Calculated properties

crystal & space group & functional & result & observed \\
\hline
Na3Ca2SbS6 & C2/m & r2SCAN & E above hull 20 meV/atom; E$_{coh}$ 3.73 eV per atom; mass per unit volume 2.85 g/cm3; DFT+SOC formation energy -1.425 eV per atom & - \\
NpBr$_4$ (neptunium(IV) bromide) & P2/c, monoclinic & r²SCAN+rVV10 & E$_f$ -1.58 eV per atom & NpBr4 (C2/m): formation enthalpy -183 kcal/mol, or -1.59 eV/atom (298 K) \\
Zr2ZnAl & P4/mmm & r2SCAN & G 26.3 GPa; Young's modulus E 73.0 GPa; Poisson coefficient 0.39; mass per unit volume 6.09 g/cm3; modulus of hydrostatic compression 109 GPa; universal anisotropy index A^U 45 & - \\
Ba$_2$LaF$_8$ & Immm, orthorhombic & r2SCAN & imaginary dielectric function ε$_2$ (interband only) at 0.5 eV 2.1; imaginary dielectric function ε$_2$ (interband only) at 0.75 eV 1.9; imaginary dielectric function ε$_2$ (interband only) at 1 eV 2.0; imaginary dielectric function ε$_2$ (interband only) at 1.25 eV 1.8; imaginary dielectric function ε$_2$ (interband only) at 1.5 eV 1.2; imaginary dielectric function ε$_2$ (interband only) at 2 eV 0.31 & - \\